formula & system & functional & remark & defect-to-electrode electron transfer (Bader charge analysis) & Bader charge on Y [e] \\
\hline
yttrium on hafnium's site in a stack of monoclinic HfO2(010) sandwiched between TiN(001) electrodes & site 2.8 Å from the electrode's outer plane (interface 1), 7 O neighbours, 9.4×10¹³ /cm² & PBEsol & one site in one model & -0.36 & 2.17 \\